Calculated properties

Q: What does a mean-field microkinetic model on optB88-vdW//rev-vdW-DF2 (worse than guessing on published processes) give for CoSi2 thermal ALD with alternating CoH(PF3)4 and SiH3Cl pulses, CoH(PF3)4 first, on Si-terminated CoSi2(111) (doses: 10 Pa for 2 s then 100 Pa for 10 s, with 5 s purges) (remark: this model missed its lab check; growth from the precursor alone may be false; some by-products' volatility is assumed; unlimited, CVD-like growth from an endless supply of gas; the precursor alone deposits more if its residues can form a compound)?
A: The net Co growth per cycle (400 °C) is 1.2 atoms/nm² and the net Si growth per cycle (400 °C) is 2.4 atoms/nm².